DFT results

Compound  Space group  Case  Theory  First-step O2 uptake by mass [%]
HfNF  P21/m  species: O2, start: crystal  DFT-r2SCAN  1.5